Calculated properties

K-Au-Sn compound KAu₃Sn₃ (Pmmn), (100)-oriented surface, 4.7 Å thin film by DFT (r2SCAN) -> E_vac − E_CBM 3.44 eV
lead hafnium oxide (PbHfO₃) (P2₁/m), (010)-oriented surface, 10.3 Å thin film by DFT (LDA) -> E_vac − E_CBM 2.71 eV
KZrF5 (Immm), (001) surface, 4.6 Å film by hybrid DFT (HSE06) -> E_vac − E_CBM 2.58 eV
tin platinum oxide (SnPtO₄) (I4₁md), (110)-oriented surface, 11.6 Å thin film by HISS+SOC -> E_vac − E_CBM 5.86 eV